{"formula": "amorphous HfO₂ with 6.7 OH/nm²", "case": "reaction HfCl4 → HfCl3* + Cl* at a full inhibitor layer of trimethoxy(propyl)silane (bound by Si(nPr)(OMe)3 + H* → SiC5H13O2* + CH4O; 2.5 per nm²), less one molecule per cell,, 1.19 nm² cell", "xc": "r2SCAN+rVV10", "remark": "not checked against measurements; from a constrained structure, not a true saddle; one patch of a glass that a learned potential made", "transition-state energy (relative to the separated reactants) [eV]": -1.06, "activation barrier (from the adsorbed state) [eV]": 0.66, "shift of the transition-state energy by the inhibitor (inhibited less uninhibited surface, each at its best site) [eV]": 1.22}
{"formula": "amorphous SiO₂ with 4.1 OH/nm²", "case": "reaction O-[C3H9Si]* + HfCp2Me2 → O-Hf(C5H5)2Me* + [C3H9Si]Me (HfCp2Me2 = bis(cyclopentadienyl)dimethylhafnium) at a full inhibitor layer of (dimethylamino)trimethylsilane (bound by SiMe3(NMe2) + H* → SiC3H9* + C2H7N; 2.8 per nm²), 1.45 nm² cell", "xc": "optB88-vdW//r2SCAN+rVV10", "remark": "not checked against measurements; a higher saddle may lie on the way; from a constrained structure, not a true saddle; one patch of a glass that a learned potential made; the slab has a lower form", "transition-state energy (relative to the separated reactants) [eV]": 2.21, "activation barrier (from the adsorbed state) [eV]": 3.00}
{"formula": "a-SiCN:H with 21 at.% H (modeled as Si₄₆N₃₂C₂₆H₂₈)", "case": "reaction Si-H + H2O → Si-OH + H2 of one molecule with one Si-H bond, lowest found in a search over such bonds", "xc": "rev-vdW-DF2 on r2SCAN+rVV10 geometries", "remark": "barely checked against measurements; the glass is a bond-switching model; this glass's gap and easiest reactions may be those of defects; probably about 0.2 eV too low, to judge by coupled cluster on molecules", "transition-state energy (relative to the free gas and the empty glass) [eV]": 0.80}
{"formula": "pristine Co(0001)", "case": "reaction MoO2Cl2 → MoOCl2* + O* at a full inhibitor layer of acetylacetone (enol) (bound by Hacac → C5H7O2* + ½ H2; 2.7 per nm²), 1.47 nm² cell", "xc": "r2SCAN+rVV10", "remark": "not checked against measurements; the inhibitors move aside, over an unknown barrier; the top may be a constrained point on the way into the layer", "transition-state energy (relative to the separated reactants) [eV]": -0.12, "shift of the transition-state energy by the inhibitor (inhibited less uninhibited surface, each at its best site) [eV]": 1.88}
{"formula": "pristine W(110)", "case": "reaction MoCl5 → MoCl5* (between the inhibitors) at a full inhibitor layer of iodoethane (bound by EtI → C2H4* + I* + ½ H2; 2.7 per nm²), 1.48 nm² cell", "xc": "optB88-vdW//r2SCAN+rVV10", "remark": "not checked against measurements; the inhibitors move aside, over an unknown barrier; the top may be a constrained point on the way into the layer", "transition-state energy (relative to the separated reactants) [eV]": -1.40}
{"formula": "bare TiN(100)", "case": "reaction [C4H7O]* + Ru(EtCp)2 → EtCp* + [C4H7O]Ru(EtCp)* (Ru(EtCp)2 = bis(ethylcyclopentadienyl)ruthenium) at a full inhibitor layer of butanal (bound by butanal → C4H7O* + ½ H2; 5.6 per nm²), less one molecule per cell,, 1.78 nm² cell", "xc": "optB88-vdW//r2SCAN+rVV10", "remark": "not checked against measurements; from a constrained structure, not a true saddle", "transition-state energy (relative to the separated reactants) [eV]": 3.54, "activation barrier (from the adsorbed state) [eV]": 4.38}
{"formula": "pristine Mo(110)", "case": "reaction Mo(C6H6)2 → C12H11Mo* + H* (by C-H scission) at a full inhibitor layer of acetylacetone (enol) (bound by Hacac → C5H7O2* + ½ H2; 3.3 per nm²), 1.54 nm² cell", "xc": "optB88-vdW//r2SCAN+rVV10", "remark": "not checked against measurements; a spectator ligand has slipped on or left its metal; a structure isn't fully relaxed", "transition-state energy (relative to the separated reactants) [eV]": 2.57, "shift of the transition-state energy by the inhibitor (inhibited less uninhibited surface, each at its best site) [eV]": 5.20, "reaction energy (from the separated reactants to the adsorbed products) [eV]": 1.94}
{"formula": "α-Al₂O₃(0001), hydroxylated, 15.3 bridging OH groups/nm²", "case": "reaction O-H* + Ir(acac)3 → O-Ir(acac)2* + Hacac (first ligand exchange), 1.37 nm² cell", "xc": "HSE06-D3(BJ)//r2SCAN+rVV10", "remark": "r2SCAN+rVV10 missed its lab check on barriers; a higher saddle may lie on the way; a structure isn't fully relaxed; crowded by its periodic images", "transition-state energy (relative to the separated reactants) [eV]": 0.22}
{"formula": "Cu2O(100) with 5.6 bridging OH per nm² (a model of copper's native oxide)", "case": "reaction Ru(EtCp)2 → C14H17Ru* + H* (by C-H scission, and then H2O leaves to the gas; Ru(EtCp)2 = bis(ethylcyclopentadienyl)ruthenium) at a full inhibitor layer of acetylacetone (enol) (bound by Hacac + OH* → C5H7O2* + H2O; 2.8 per nm²), less one molecule per cell,, 1.43 nm² cell", "xc": "rev-vdW-DF2//r2SCAN+rVV10", "remark": "not checked against measurements", "transition-state energy (relative to the separated reactants) [eV]": 0.78, "activation barrier (from the adsorbed state) [eV]": 1.54, "shift of the transition-state energy by the inhibitor (inhibited less uninhibited surface, each at its best site) [eV]": 0.07, "reaction energy (from the separated reactants to the adsorbed products) [eV]": -0.13, "reaction energy (from the separated reactants to the separated products) [eV]": 0.09}
{"formula": "amorphous SiBCN with 8% H (modelled as Si28B24N54C8H10)", "case": "reaction Si-C + H2O → Si-OH + H-C of one molecule with one Si-C bond, mean over 3 typical bonds", "xc": "PBE0-D3(BJ) on r2SCAN+rVV10 geometries", "remark": "barely checked against measurements; the glass is a bond-switching model; this glass's gap and easiest reactions may be those of defects; probably about 0.2 eV too low, to judge by coupled cluster on molecules; many such bonds gave no path; at some sites the attacked bond doesn't fully break", "transition-state energy (relative to the free gas and the empty glass) [eV]": 2.79, "activation barrier (from the molecule's lowest state beside the bond) [eV]": 1.87}
{"formula": "hydroxylated monoclinic ZrO2(-111), with 4.5 bridging OH per nm²", "case": "reaction [C5H7O2]* + Hf(NMe2)4 → NMe2* + [C5H7O2]Hf(NMe2)3* (Hf(NMe2)4 = tetrakis(dimethylamido)hafnium) at a full inhibitor layer of acetylacetone (enol) (bound by Hacac + OH* → C5H7O2* + H2O; 3.0 per nm²), 1.33 nm² cell", "xc": "HSE06-D3(BJ)//r2SCAN+rVV10", "remark": "not checked against measurements; from a constrained structure, not a true saddle", "transition-state energy (relative to the separated reactants) [eV]": 3.49, "activation barrier (from the adsorbed state) [eV]": 4.15}
{"formula": "Si-rich hydrogenated amorphous silicon nitride (a-SiN:H, 13 at.% H, Si₅₂N₅₆H₁₆ supercell)", "case": "reaction Si-Si + HF → Si-F + H-Si of one molecule with one Si-Si bond, at one 2.33 Å bond picked as typical, with the attacked Si bonded to 3 N and 1 Si, and the leaving Si to 2 N and 2 Si at angles of 102°, 111° and 134° to the bond", "xc": "r2SCAN+rVV10", "remark": "barely checked against measurements; the glass is a bond-switching model; other bonds change too; probably about 0.2 eV too low, to judge by coupled cluster on molecules", "transition-state energy (relative to the free gas and the empty glass) [eV]": 1.26, "activation barrier (from the molecule's lowest state beside the bond) [eV]": 1.75}